Computed values

Compound  System  Theory  Remark  log10 of the forward rate constant from the adsorbed state (s⁻¹) at 250 °C
OH-terminated amorphous SiO₂ (4.1 OH nm⁻²)  reaction O-[C4H12NSi]* + HfCpCl3 → O-Hf(C5H5)Cl2* + [C4H12NSi]Cl (HfCpCl3 = trichloro(cyclopentadienyl)hafnium) at a full inhibitor layer of bis(dimethylamino)dimethylsilane (bound by SiMe2(NMe2)2 + H* → SiC4H12N* + C2H7N; 2.1 per nm²), 1.45 nm² cell, gas at 10 Pa  transition-state theory on optB88-vdW//r2SCAN+rVV10  not checked against measurements; one patch of a glass that a learned potential made; the slab has a lower form; with estimated vibrations  -11.4
bare molybdenum(110)  reaction [C4H9S]* + Hf(NMe2)4 → NMe2* + [C4H9S]Hf(NMe2)3 (Hf(NMe2)4 = tetrakis(dimethylamido)hafnium) at a full inhibitor layer of butanethiol (bound by BuSH → C4H9S* + ½ H2; 5.9 per nm²), less one molecule per cell,, 1.54 nm² cell, gas at 10 Pa  transition-state theory on optB88-vdW//r2SCAN+rVV10  not checked against measurements; from a constrained structure, not a true saddle; with estimated vibrations  -40.1
clean TiN(100) surface  reaction Ru(dmbd)(CO)3 → Ru(dmbd)(CO)2* + CO* (Ru(dmbd)(CO)3 = tricarbonyl(2,3-dimethylbutadiene)ruthenium) at a full inhibitor layer of butanethiol (bound by BuSH → C4H9S* + ½ H2; 5.6 per nm²), 1.78 nm² cell, gas at 10 Pa  transition-state theory on optB88-vdW//r2SCAN+rVV10  not checked against measurements; from a constrained structure, not a true saddle; its electronic state is in doubt; the inhibitors move aside, over an unknown barrier; the reference layer relaxed to a lower form; with estimated vibrations  -47.7
bare W(110)  reaction [C2H5S]* + Hf(NMe2)4 → NMe2* + [C2H5S]Hf(NMe2)3 (Hf(NMe2)4 = tetrakis(dimethylamido)hafnium) at a full inhibitor layer of diethyl sulfide (bound by Et2S → C2H5S* + C2H5*; 2.7 per nm²), less one molecule per cell,, 1.48 nm² cell, gas at 10 Pa  transition-state theory on rev-vdW-DF2//r2SCAN+rVV10  not checked against measurements; from a constrained structure, not a true saddle; the products lie above the transition state; with estimated vibrations  -3.8
bare Pt(111)  reaction Si(nPr)(OMe)3 → Si(nPr)(OMe)2* + OMe* (Si(nPr)(OMe)3 = trimethoxy(propyl)silane), 1.07 nm² cell, gas at 10 Pa  transition-state theory on rev-vdW-DF2//r2SCAN+rVV10  this method missed its lab check on sticking probabilities; its electronic state is in doubt  3.7
bare ruthenium(0001)  reaction SiMe3(NHSiMe3) → hmds* + H* (by N-H scission; SiMe3(NHSiMe3) = hexamethyldisilazane), 1.01 nm² cell, gas at 10 Pa  transition-state theory on rev-vdW-DF2//r2SCAN+rVV10  this method missed its lab check on sticking probabilities; with estimated vibrations  1.7
OH-terminated amorphous Al₂O₃ (7.2 OH nm⁻²)  reaction [C2H2N3]* + Mo(CO)6 → [C2H2N3]Mo(CO)5* + CO at a full inhibitor layer of 1,2,4-triazole (bound by triazole + OH* → C2H2N3* + H2O; 2.7 per nm²), 1.11 nm² cell, gas at 10 Pa  transition-state theory on optB88-vdW//r2SCAN+rVV10  not checked against measurements; an unconfirmed saddle; one patch of a glass that a learned potential made; the slab has a lower form; with estimated vibrations  -3.5
a-Si₃N₄ with an areal density of 4.3 per nm² for NH₂ and 4.3 per nm² for NH  reaction N-[C2H6ClSi]* + Hf(NMe2)4 → N-Hf(NMe2)3* + [C2H6ClSi]NMe2 (Hf(NMe2)4 = tetrakis(dimethylamido)hafnium) at a full inhibitor layer of dichlorodimethylsilane (bound by SiMe2Cl2 + H* → SiC2H6Cl* + HCl; 2.6 per nm²), 1.16 nm² cell, gas at 10 Pa  transition-state theory on ωB97M-V//r2SCAN+rVV10  not checked against measurements; from a constrained structure, not a true saddle; its edge-sharing tetrahedra may be unusually reactive; one patch of a glass that a learned potential made; the slab has a lower form; with estimated vibrations  -34.6